Calculated properties

## Zr(OH)4 (Cmmm)
r2SCAN+D4 results
density: 3.74 g/cm³
energy above competing phases: 222 meV/atom
measured: Zr(OH)4 (amorphous): density = 3.25 g/cm³ (293 K)

## K3LuSb2 (Ibam)
r²SCAN results
density: 3.56 g/cm³
energy above competing phases: -23 meV/atom
cohesive energy: 2.79 eV/atom

## O12Sn3Sr4V (P21/c)
r2SCAN+U results
density: 6.14 g/cm³
energy above competing phases: 34 meV/atom

## AsLiMn (P42/mmc)
r²SCAN results
density: 4.26 g/cm³
energy above competing phases: 63 meV/atom
cohesive energy: 3.21 eV/atom
measured: AsLiMn (LiMnP type, P4/nmm): density = 4.02 g/cm³ (measured density)

## O6RuSbSr (P-31m)
r²SCAN results
density: 5.30 g/cm³
energy above competing phases: 1 meV/atom
cohesive energy: 4.95 eV/atom

## MnAlSb2O6 (P1)
r²SCAN results
density: 4.58 g/cm³
energy above competing phases: 32 meV/atom
cohesive energy: 4.92 eV/atom

## TbPtSb (F-43m)
PBE results
density: 10.83 g/cm³
energy above competing phases: -157 meV/atom
states at Fermi level: 0.00 per eV per atom

## beta-AuTi3 (Pm-3n)
r²SCAN results
density: 8.61 g/cm³
energy above competing phases: -112 meV/atom
cohesive energy: 4.76 eV/atom
states at Fermi level: 0.85 per eV per atom

## LaNi (Cmcm)
PBE results
density: 7.11 g/cm³
energy above competing phases: -28 meV/atom
cohesive energy: 4.82 eV/atom
states at Fermi level: 0.81 per eV per atom

## GdMgPd (P-62m)
PBE results
density: 7.12 g/cm³
energy above competing phases: -23 meV/atom
cohesive energy: 3.64 eV/atom
states at Fermi level: 1.00 per eV per atom

## AgCl6Cs2Sb (P4mm)
r2SCAN+rVV10 results
density: 3.90 g/cm³
energy above competing phases: 27 meV/atom
cohesive energy: 3.10 eV/atom

## ilmenite NiO3Ti (R-3)
r2SCAN+rVV10 results
density: 5.17 g/cm³
energy above competing phases: -13 meV/atom
cohesive energy: 6.20 eV/atom
measured: density = 5 g/cm³ (hexagonal, 298 K)